AsBeK (P-6m2, #187) / r²SCAN / total magnetic moment per atom 0.00 μ_B/atom